When a single Co adatom on Ru(0001) with Ag in a quarter of its top layer is calculated with r2SCAN+rVV10 (remark: this method missed its lab check on metal adatoms; the slab's magnetism may be an artefact; the added element's arrangement is assumed), the E_ads (vs. isolated atom, negative = bound) is -4.135 eV.

When the band of the twist of CH2 bonded to C and Ru (mixed with the rock of CH2 bonded to C and Ru; the higher in wavenumber of 2 such; one mode per cell) at the reacting site after the step Ru(dmbd)(CO)3 → Ru(dmbd)(CO)2* + CO (dmbd = 2,3-dimethylbutadiene) on β-Si3N4(0001) covered with NH2 (6.0 nm⁻²) and NH (6.0 nm⁻²) (slab model with a cell area of 1.5 nm²) is calculated with r2SCAN+rVV10 (remark: the product may have lower forms), the contribution of the assigned motion to the band is 48 %.

When Zr randomly substituted for Al in aluminium (space group #225) (defect-to-lattice-site ratio 12.0:100) is calculated with LDA on PBEsol geometries, the density of states at the Fermi level is 0.47 states/(eV atom).

We ran HSE06 on the aluminum–lanthanum complex (Al_Hf–La_Hf) in monoclinic hafnium(IV) oxide (charge -1, spin 1/2, about C1 symmetry, nucleus: Hf with 7 O at 2.02 to 2.32 Å, 2.13 Å from the atom with the most spin) (remark: this charge is never the stable one) and found that its local spin population from Voronoi analysis is -0.017 electrons, its integrated s spin density inside the atomic PAW sphere is -0.001 electrons, its p contribution to the site's PAW-sphere spin magnetisation is -0.001 electrons and its d-orbital spin population in the atom's PAW sphere is -0.016 electrons.

We ran harmonic transition-state theory on optB88-vdW//rev-vdW-DF2 on the loss of one H atom from adsorbed CH3CH(CH3)OH to the Mo(110) surface, leaving CH3CH(CH3)O* and H*, at an iodine precoverage of 5.3 atoms per nm² (periodic surface cell of 1.12 square nanometres) (remark: the same calculation in rev-vdW-DF2 missed its lab check on clean surfaces' barriers; may be too fast, as any rise to the separated fragments isn't counted) and found that its log10 of the rate constant of the forward reaction in s⁻¹ at 200 °C is 8.7, its log10 of the rate constant of the forward reaction in s⁻¹ at 300 °C is 9.4 and its log10 of the rate constant of the forward reaction in s⁻¹ at 400 °C is 9.9.

We ran r2SCAN+rVV10 on a 4-atom Nb cluster on bare rutile TiO2(110) (lowest form found, unreacted with the surface) (remark: this method missed its lab check; rests on an intact structure that is metastable against reacting with the surface; depends on the slab's thickness) and found that its binding energy per atom relative to isolated adatoms (positive = bound) is 0.84 eV, its detachment energy of one atom to an isolated adatom is 2.17 eV, its energy per metal atom referenced to the bulk phase of the metal is 1.19 eV, its binding energy per atom relative to free atoms (positive = bound) is 5.57 eV and its fragmentation energy into adsorbed clusters of 2 and 2 atoms is 1.91 eV.

We ran r2SCAN on Pca2₁ Hf0.25Zr0.75O2 with 6.25% Y on cation sites, compensated by vacancies on 1.56% of O sites (zero pressure, one Zr23Hf7Y2O63 SQS) and found that its one third of the trace of the static dielectric tensor at fixed strain is 24.8, its low-frequency dielectric constant along [100], the long axis, at constant strain is 21.2, its εb at fixed strain (static) is 26.2 and its static dielectric tensor component ε33 at fixed strain, with 3 along the polar axis c is 27.1.

When Be on B's site next to interstitial H in BN (space group F-43m) (charge 0, atom: Be with 1 H at 1.40 Å and 3 N at 1.56 to 1.63 Å, part of the defect) is calculated with r2SCAN ΔSCF (remark: such values missed their lab check, which had only other elements; functionals differ on Be's initial-state shifts), the initial-state term of ΔEB(Be 1s) (reference: Be on the B site, defect charge -1) is 2.00 eV and the final-state relaxation contribution to the Be 1s BE shift (reference: Be on the B sublattice at charge -1) is 0.02 eV.

We ran r2SCAN+rVV10 on Pca2₁ HfO2 with 6.25% Lu on cation sites, compensated by vacancies on 1.56% of O sites ((111) film, biaxial strain ε = +2%, one quasi-random cation arrangement in a Hf30Lu2O63 cell) (remark: not checked against measurements) and found that its lattice parameter a is 5.282 angstrom, its lattice constant b is 5.071 angstrom and its cell length c is 5.103 angstrom.

When the post-reaction complex of the ligand exchange WO2(CH3)Cl + Al(CH3)3 → WO2(CH3)2 + Al(CH3)2Cl in the gas phase (in the singlet electronic state) is calculated with ωB97X-D3(BJ), the W–Cl distance (bond broken in the reaction) is 2.67 angstrom, the MBO of the W–Cl bond that breaks in the reaction is 0.43, the Al–C distance (bond broken in the reaction) is 4.09 angstrom, the MBO of the Al–C bond that breaks in the reaction is 0.00, the d(W–C) for the bond formed by the reaction is 2.10 angstrom and the W-C Mayer bond order (bond formed by the reaction) is 1.12.

When the surface reaction SiH2I2* → SiH2I* + I* on CsCl-type RuSi (110), Ru/Si-terminated, carrying 7.2 Cl per nm² beforehand (periodic surface cell of 0.97 square nanometres) is calculated with harmonic transition-state theory on optB88-vdW//rev-vdW-DF2 (remark: the same calculation in rev-vdW-DF2 missed its lab check on clean surfaces' barriers; the surface itself rearranges; any barrier to entering the layer is left out; only an estimate, as no saddle converged), the log10 of the unblocked reaction probability per gas-surface encounter at 300 °C (no blocking by the layer) is -1.4.

When an O atom (in ClHO2V; bonded to V) of the adsorbed product of the step O-VOCl2* + H2O → O-VOCl(OH)* + HCl (earlier: VOCl3 binds at O-H and loses Cl as HCl) on α-cristobalite SiO2(101) surface with 4.9 single silanol groups per nm² (adsorption density 0.61 nm⁻²) is calculated with HSE06 ΔSCF on r2SCAN+rVV10 geometries (remark: not checked against measurements; the product may have lower forms), the O 1s binding energy shift relative to O bonded to V in gas-phase VOCl3 is -1.26 eV.

When a gallium-for-niobium substitution (Ga_Nb) in niobium diboride (space group #191) is calculated with PBEsol on r2SCAN geometries (remark: not checked against measurements), the solution energy of Ga relative to bulk Ga and bulk Nb is 4.38 eV.

We ran PBEsol on S randomly substituted for Ir in iridium (space group #225) (defect-to-lattice-site ratio 12.0:100) (remark: many defects may have changed form on relaxing; not fully relaxed) and found that its typical S–S NN distance is 3.07 angstrom, its typical dNN(S→Ir) is 2.30 angstrom and its typical Ir–Ir NN distance is 2.67 angstrom.

When the carbon–nitrogen complex (C_Ge–N_Ge) in diamond-cubic germanium (space group #227) (at the measured lattice, charge 0, spin 1/2, about C3v symmetry, nucleus: Ge with 1 C at 1.99 Å and 3 Ge at 2.47 to 2.50 Å, 1.99 Å from the atom with the most spin, mean of 3 alike) is calculated with HSE06, the local spin population from Voronoi analysis is -0.011 electrons, the integrated s spin density inside the atomic PAW sphere is -0.004 electrons, the p contribution to the site's PAW-sphere spin magnetisation is -0.020 electrons and the d-orbital spin population in the atom's PAW sphere is 0.011 electrons.

When the etch step (*Si)(*SiH)2Si• + IF5(g) → (*Si)(*SiH)2SiF + IF4(g) (the dangling bond taking F from IF5) on Si(110), with one H on each top Si atom (1.25 nm² cell) is calculated with r2SCAN+rVV10, the product Si-F bond length (new bond) is 1.62 angstrom.

When an N atom (bonded to 2 C and Ge; N-C 1.47 to 1.48 Å, N-Ge 1.89 Å) of intact adsorbed Ge(NMe2)4 on adsorbate-free Cu (111) facet (adsorption density 1.14 nm⁻²) is calculated with r2SCAN ΔSCF on r2SCAN+rVV10 geometries (remark: its lab check passed, but had no case like this; the hole is probably overscreened in this small cell), the N 1s binding energy (referenced to the Fermi level, calibrated to one measured line) is 399.30 eV.

We ran r2SCAN on r2SCAN+rVV10 geometries on an antipolar o-HfO2 (001) film (Pbca, freestanding, 6 cation layers thick) (Al in the cation layer nearest the surface, 2 Al-for-Hf substitution and 1 missing O per 52 Å² cell, nothing adsorbed, axes of the 10.0 × 5.2 × 5.0 Å cell) (remark: not checked against measurements) and found that its dopant solution energy with corundum Al2O3 and monoclinic HfO2 as reservoirs is 0.101 eV per Al and its ΔE_vac(doped) − ΔE_vac(undoped) with ΔE_vac taken as dopant-side face minus far face is -0.88 eV.

When Al on C's site next to S on C's site in C (space group Fd-3m) (charge +1, atom: S with 3 C at 1.70 Å and 1 Al at 2.06 Å, part of the defect) is calculated with r2SCAN ΔSCF (remark: such values missed their lab check, which had only other elements; one k-point can split like atoms by about 0.3 eV), the S 2p XPS chemical shift vs. S on the C site (q = +2) is -2.89 eV, the initial-state term of ΔEB(S 2p) (reference: S on the C site, defect charge +2) is -3.02 eV and the final-state relaxation contribution to the S 2p BE shift (reference: S on the C sublattice at charge +2) is 0.13 eV.

When a lanthanum-for-beryllium substitution (La_Be) in alpha-beryllium monoxide (+1 charge state, 1 × 10²⁰ defects per cm³, excluding scattering by free carriers, isotropic average) is calculated with HSE06 (partly with r2SCAN force constants) + T-matrix and Boltzmann transport (remark: the same calculation in r2SCAN missed its lab check on dopants that give free carriers), the κ_lat at 300 K with the defects modeled as pure mass disorder is 190 W/mK.

We ran HSE06 on N on Si's site with added H near the interface of nitrided SiO2 on Si(001) (Si side of interface 1, d = 2.6 Å) (remark: one site in one model; includes a wider rearrangement of the stack; the passivant doesn't stay bonded at the defect; not checked against measurements) and found that its BE vs. interstitial H at depth 8.6 Å in Si (EF at Si midgap, positive = bound) is 2.91 eV.

When a Ga atom (bonded to 4 O; 3.95 Å from the defect) at interstitial H (charge +1; as a hydroxyl; nearest metals Zn at 2.5 Å, Zn at 2.5 Å, Zn at 2.6 Å, Ga at 3.1 Å and In at 3.6 Å) in amorphous In-Ga-Zn oxide (In:Ga:Zn = 1:3:6) is calculated with r2SCAN (remark: not checked against measurements; a learned potential made the glass; includes a lasting rearrangement of the glass; without the cell's charged background, about 0.2 eV higher per unit of positive charge; with the core hole its sign may differ), the initial-state Ga 1s core-level shift (CLS) from the mean Ga binding energy in the defect-free film is 0.43 eV and the defect-induced initial-state shift in the Ga 1s binding energy of the same atom is 0.18 eV.

We ran HSE06 on r2SCAN geometries on a Zn atom (bonded to 3 O and 1 H; to 4 O without the defect; 1.69 Å from the defect) at an O vacancy with one H 3.9 Å away (charge -1; as H on metal; the missing O was bonded to 4 Zn; the metals nearest to the vacant site are Zn at 1.6 Å, Zn at 1.8 Å, Zn at 1.9 Å, Zn at 2.1 Å and Zn at 2.9 Å) in gallium zinc oxide (amorphous, 1 Ga per 2 Zn) (remark: such values missed their lab check; a learned potential made the glass; it may ionize in a larger cell; metals trap two of the electrons, and in HSE06 such forms are almost never as stable as charge +1) and found that its ⁶⁷Zn quadrupolar coupling constant C_Q is 20.1 MHz.

When an O atom (bonded to 2 In and 1 Ga; 1.79 Å from the defect) at interstitial H (charge +1; as a hydroxyl; nearest metals Ga at 2.4 Å, Ga at 2.4 Å, In at 2.8 Å, In at 2.9 Å and Ga at 3.0 Å) in indium gallium oxide (amorphous, 1 In per 1 Ga) is calculated with r2SCAN (remark: such values missed their lab check; a learned potential made the glass; includes a lasting rearrangement of the glass), the ¹⁷O quadrupolar coupling constant C_Q is 4.38 MHz and the electric-field-gradient (EFG) asymmetry η is 0.52.